DFT results

MnFeCo3Ni3 (P-4m2), (001) in-plane biaxial strain of +2% by LDA -> net magnetic moment 1.38 μB per atom
YReFe2Si2 (Cmmm) by optB88-vdW -> net magnetic moment 0.54 μB per atom